DFT results

When monoclinic (P21/c) ZrO2 with uncompensated vacancies on 1.56% of the O sites (clamped to the polar phase's (111) plane at 0% biaxial strain, in its own lowest orientation, Zr32O63 cell) is calculated with r2SCAN+rVV10 (remark: the monoclinic phase is strongly distorted), the V per cation is 35.54 Å³ and the average in-plane stress (positive = tensile, negative = compressive) is 3.2 GPa.

When t-phase Hf0.5Zr0.5O2 (P42/nmc) with 12.5% La (cation-site basis) and 3.12% compensating O vacancies (O-site basis) (-2% biaxial strain relative to the polar phase's (001) plane, lowest-energy orientation for this phase, one Hf14Zr14La4O62 SQS cell) is calculated with r2SCAN+rVV10 (remark: the tetragonal cell is distorted, and is tetragonal only on average), the V per cation is 33.92 Å³ and the average in-plane stress (positive = tensile, negative = compressive) is -6.4 GPa.

When non-polar orthorhombic (Pbcn) ZrO2 with In on 6.25% of the cation sites and Ta on 6.25% of the cation sites (stress-free, one quasi-random Zr28In2Ta2O64 cell) is calculated with r2SCAN+rVV10, the V per cation is 36.56 Å³.

We ran r2SCAN+rVV10 on La,Al-codoped polar orthorhombic (Pca2_1) HfO2 with La on 3.12% and Al on 3.12% of the cation sites and compensating vacancies on 1.56% of the O sites (0 GPa, one Hf30LaAlO63 quasirandom supercell, lowest of the unconstrained ferroelectric switching paths found, 32 formula units) and found that its volume per cation site at the transition state is 33.47 Å³ and its theoretical Eg (at the transition state) is 4.39 eV.